Calculated properties

[PBE] LaLiO2 (#156): volume = 16.9 Å³ per atom
[PBEsol] Cu3PAs (#25): volume = 15.9 Å³ per atom
[PBE] Zn2SSe (#115), +2.4% uniaxial deformation along [001]: volume = 22.0 Å³ per atom
[PBE] InGaAsP (P1): volume = 25.0 Å³ per atom